Calculated properties

compound  space group  system  method  result  experiment
o'-phosphorus pentoxide  Pnma, No. 62  -  r2SCAN+rVV10  density 2.98 g/cm³; energy above competing phases -256 meV/atom; cohesive energy 5.21 eV/atom  density = 2720 kg/m³ (layer form); P4O10 (phase not stated): cohesive energy = 6734.3 kJ/mol (enthalpy of atomisation at 298.15 K)
antiperovskite Sr₃SnO  -  -  r2SCAN+rVV10  net magnetic moment 0.0 μB per atom  -
Ni₂Pt₃  P-1, No. 2  -  r2SCAN  shear modulus 81 GPa; Young's modulus 218 GPa  -
ZnGa2S4  P-42m  neutral S vacancy  r2SCAN  change of the net moment by a vacancy 0.00 μB  -
Sr2Si5N8  Cc  -  r2SCAN  formation energy -1.4 eV per atom  -
AuCu3-type NdPt₃  -  -  r2SCAN  formation energy -0.9 eV per atom  -
Y16Hf4N20Cl  P1  no spin  r2SCAN  density 7.07 g/cm³; cohesive energy 6.46 eV/atom; states at Fermi level 0.142 per eV per atom  -
LaMgNi₂  Pnma, No. 62  (001) facet, ISPIN = 1  r2SCAN  surface energy 1.0 J/m²  -